| compound | case | theory | remark | result |
|---|---|---|---|---|
| polar o-phase (Pca21) Hf0.5Zr0.5O2 (011) film with 8 layers of metal ions and vacuum on both sides | c is the polar axis, cation planes alternate between Hf and Zr, top and bottom surfaces each have 1 O replaced by 1 × 2 Cl per cell (37 Å²), face names follow the as-cut polarization | r2SCAN+rVV10 | not checked against measurements; the film left that phase as it relaxed, and what it became depends on the search | mean bond length of Cl bound to 1 cation (at the polarization's negative face) 2.38 Å; mean Bader charge of Cl bound to 1 cation (at the polarization's negative face) -0.63 e; average bond length of 2-fold coordinated Cl at the negative polar surface 2.74 Å; mean atoms-in-molecules (AIM) charge per Cl atom bonded to 2 cations at the negative (P−) polar face -0.70 e; average bond length of 3-fold coordinated O at the negative polar surface 2.09 Å; mean atoms-in-molecules (AIM) charge per O atom bonded to 3 cations at the negative (P−) polar face -1.29 e |
| free-standing (10-10)-cut membrane of corundum-structured Al2O3 (R-3c) comprising 12 cationic layers | indexing cell 4.8 Å × 4.8 Å × 13.0 Å, HCl uptake of 3 per 62 Å² per side | r2SCAN+rVV10 | not checked against measurements | average bond length of surface Cl bonded to 1 cation 2.19 Å; ⟨q_Bader⟩ for surface Cl coordinated by 1 cation -0.80 e; average bond length of 2-fold coordinated surface Cl 2.45 Å; avg. Bader charge of surface Cl (CN = 2) -0.80 e; average bond length of 3-fold coordinated surface O 1.82 Å; avg. Bader charge of surface O (CN = 3) -1.64 e |